Simulation summary

Q: What does r²SCAN give for Cu4 Ge2 S1 Se5 in P1, no. 1?
A: The formation energy per atom is -0.31 eV atom⁻¹.

Q: What does HSE give for substitutional tungsten on the indium site (WIn) in rock-salt InP in Fm-3m, no. 225 (1/16 substitution) (remark: doubtful: it includes the strain energy of another functional's geometry)?
A: The substitutional energy is 0.51 eV.

Q: What does r2SCAN+SOC give for the (100) surface plane of SrAuP (strontium gold phosphide) in I-4m2, no. 119 (4.3 Å thick layer) (remark: doubtful: it includes the strain energy of another functional's geometry)?
A: The surface energy is 0.94 J/m².

Task: estimate the GGA-PBEsol result for Np in P4/nmm, no. 129.
Answer: density of states within about 0.2 eV of the Fermi energy 2.077 states/eV per atom

Task: estimate the GGA-PBEsol result for substitutional bismuth on the selenium site (BiSe) (site 3 of 5) in Pb2 S1 Se5 Sn4 in P1, no. 1 (1/10 substitution).
Answer: substitutional energy 1.67 eV

Task: estimate the MACE-MPA-0 (machine-learned potential) result for a neutral tantalum-on-iridium antisite (TaIr) in intermetallic MgTaIr2 in P4/mmm, no. 123 (32 atoms per supercell, pure elements as reference).
Answer: energy of formation 1.92 eV

Q: What does HSE12s give for La substituting for Y in YZnIn2 in P4/mmm (1 in 8)?
A: The density of states within about 0.4 eV of the Fermi energy is 0.319 states/eV per atom.

Q: What does HSE give for the (001) surface plane of intermetallic SrMg2Rh in Cmcm, no. 63 (8.0 Å thick layer)?
A: The density of states within about 0.2 eV of the Fermi energy is 0.436 states/eV per atom.